Computed values

crystal, symmetry, theory, result
monoclinic La6AgIn3, No. 11, r²SCAN, "electrons per atom (filled shells, In 5s) 1.2; band centre from the Fermi level (filled shells, In 5s) -5.34 eV; electrons per atom (filled shells, In 5p) 2.0; band centre from the Fermi level (filled shells, In 5p) -1.44 eV"
monoclinic RhPdSb4, No. 14, r²SCAN, "electrons per atom (filled shells, Sb 5p) 3.2; band centre from the Fermi level (filled shells, Sb 5p) -2.89 eV"
Cs2ZrMo3O12, C2/c, r²SCAN, "electrons per atom (filled shells, Cs 5p) 6.0; band centre from the valence band top (filled shells, Cs 5p) -5.42 eV; electrons per atom (filled shells, Zr 4d) 1.7; band centre from the valence band top (filled shells, Zr 4d) -3.00 eV; electrons per atom (filled shells, Mo 4d) 3.4; band centre from the valence band top (filled shells, Mo 4d) -3.34 eV"
tetragonal MgZrPd2Bi2, No. 122, r²SCAN, "electrons per atom (filled shells, Bi 6p) 3.9; band centre from the Fermi level (filled shells, Bi 6p) -3.43 eV"
hexagonal Zr6PdGe2, No. 189, r²SCAN, "electrons per atom (filled shells, Ge 4p) 3.1; band centre from the Fermi level (filled shells, Ge 4p) -2.57 eV"
orthorhombic Bi2MnPtO8, No. 65, r²SCAN, "electrons per atom (filled shells, Bi 6s) 1.3; band centre from the Fermi level (filled shells, Bi 6s) -9.39 eV; electrons per atom (filled shells, Bi 6p) 1.1; band centre from the Fermi level (filled shells, Bi 6p) -5.46 eV; electrons per atom (filled shells, Mn 3d) 4.9; band centre from the Fermi level (filled shells, Mn 3d) -3.74 eV"
rhombohedral Cs3U3NpS8, No. 166, r²SCAN+rVV10, "electrons per atom (filled shells, Np 5f) 4.1; band centre from the Fermi level (filled shells, Np 5f) -1.17 eV; electrons per atom (filled shells, S 3p) 4.7; band centre from the Fermi level (filled shells, S 3p) -3.71 eV"
KCo(CO3)(PO4), P-1, r²SCAN+U, "electrons per atom (filled shells, K 3p) 6.0; band centre from the valence band top (filled shells, K 3p) -10.85 eV; electrons per atom (filled shells, Co 3d) 6.9; band centre from the valence band top (filled shells, Co 3d) -3.44 eV; electrons per atom (filled shells, C 2p) 1.4; band centre from the valence band top (filled shells, C 2p) -5.50 eV"